Computed values

We ran r²SCAN+SOC on a (101) slab of RuRh4Al5 in P4/mmm, tetragonal (5.8 Å film) and found that its work function is 4.0 eV. We ran PBEsol on a (110) slab of RhPSe in P2_13, cubic (8.2 Å film) and found that its work function is 4.7 eV. We ran HSE06 on a (010) slab of La6BiSe5 in C2/m, monoclinic (6.5 Å film) and found that its work function is 2.2 eV. We ran mBEEF on a (11-20) slab of TiCo2Al2 in R3m, rhombohedral (8.2 Å film) (remark: doubtful) and found that its work function is 3.7 eV. We ran r²SCAN+rVV10 on a neutral I vacancy in a sheet of CoTeI (36-atom cell) and found that its work function is 5.2 eV. When a sheet of TaSSe in R3m (1 layer) is calculated with r²SCAN+rVV10 (remark: doubtful), the work function is 5.9 eV. We ran PBEsol on a (010) slab of NiCu4Al2 in Cm, monoclinic (8.9 Å film) and found that its work function is 4.6 eV. When a (110) slab of ZrAuGa in F-43m, cubic (4.4 Å film) is calculated with r2SCAN, the work function is 4.0 eV.